DFT results

Crystal & Theory & Remark & log10(k$_d$/s⁻¹) for desorption at 200 °C & log10(k$_d$/s⁻¹) for desorption at 300 °C & log10(k$_d$/s⁻¹) for desorption at 400 °C \\
\hline
CH3Cl adsorbed on Mo/Si-terminated tetragonal MoSi2(110) & detailed balance with unit sticking on optB88-vdW//rev-vdW-DF2 & the same calculation in rev-vdW-DF2 missed its lab check on binding energies & 7.8 & 9.0 & 9.9 \\